Calculated properties

formula; symmetry; case; functional; remark; result
HfZrN2; P-6m2; neutral Hf vacancy, 48-atom cell; HSE06; -; DOS within ~0.4 eV of E_F 0.207 states/eV per atom
trigonal SnGeSe3; P-31m, No. 162; Bi substitutional on Sn, 1 in 6; r2SCAN; doubtful: it includes the strain energy of another functional's geometry; substitutional energy -0.28 eV
hexagonal PdIrMg4Ge2; P-6m2, No. 187; neutral vacant Pd site, 32-atom cell; SCAN; -; DOS within ~0.4 eV of E_F 0.223 states/eV per atom
Pd5Au2Te; I4/mmm; (100) surface, 6.1 Å film; HSE06; -; calculated energy gap 0.00 eV
tetragonal Rh4ZrHfMg2; P4/mmm, No. 123; neutral vacant Mg site (site 1 of 2), 32-atom cell, from the pure elements; HSE06; doubtful: it includes the strain energy of another functional's geometry; defect formation enthalpy ΔH_f 2.84 eV
orthorhombic Al2Th2C3; Pnnm, No. 58; -; AM05; -; DOS within ~0.4 eV of E_F 0.185 states/eV per atom
TiRu5Al4; P4/mmm; (110) surface, 4.2 Å film; HISS; -; electron work function 4.69 eV
trigonal Cu2CaS2 (11-20); P-3m1, No. 164; 11.5 Å film; HSE06; -; calculated lowest direct bandgap 2.260 eV
cubic Pd6BBi2 (111); Fm-3m, No. 225; 19.3 Å film; r2SCAN; -; surface energy σ 0.81 J/m2
monoclinic Pt3Rh2Cr; Cm, No. 8; -; PBEsol+DMFT; -; "largest long-lived d-shell local moment in the paramagnetic state 1.463 μB; maximum short-time (τ = 0) d-shell moment 2.535 μB; quasiparticle mass enhancement 1.559"
tetragonal GaTaSc (001); P4/nmm, No. 129; 14.9 Å film; rev-vdW-DF2; doubtful: it includes the strain energy of another functional's geometry; surface energy σ 1.10 J/m2
tetragonal Pd5Ti3; P4/mmm, No. 123; Li substitutional on Ti (next to 9 Pd and 5 Ti), 1 in 12; HSE06; -; substitutional energy 0.58 eV
tetragonal W3CrTa4N4; I4mm, No. 107; -; PBEsol; -; bulk elastic modulus 338 GPa
rhombohedral Bi2PoSe2; R3m, No. 160; -; PET-MAD-S 1.6+D3(BJ) (machine-learned potential); without LO-TO splitting; highest phonon wavenumber at q = 0 (without LO–TO splitting) 157 cm⁻¹
rhombohedral AlMo4Nb2Ti; R-3m, No. 166; -; PBEsol; -; lowest q = 0 optical phonon frequency ν_opt (minus sign if imaginary) 115.2 cm⁻¹
monoclinic InCdLiSe3 (010); Cm, No. 8; 4.2 Å film; MACE-MPA-0 (machine-learned potential); -; surface energy σ 0.27 J/m2